compound  symmetry  system  functional  remark  DOS within ~0.2 eV of EF [states/eV per atom]
CaNiCN  P4/nmm  (100) surface, 6.8 Å film  r2SCAN meta-GGA  doubtful: the average over energy may be far from the value at the Fermi level itself, and can even change the other way  0.403
(001)-oriented orthorhombic NbNiSi surface  Pnma, no. 62  d_slab = 14.0 Å  vdW-DF-cx  -  0.795